First-principles data

When an F atom (bonded to B; one of 2 alike) of intact adsorbed BF3 on clean anatase TiO2(101) (coverage 0.86 per nm²) is calculated with r²SCAN+rVV10, the bonded F–B distance is 1.35 Å and the height h above the top non-H atom of the adsorbate-free slab is 2.1 Å.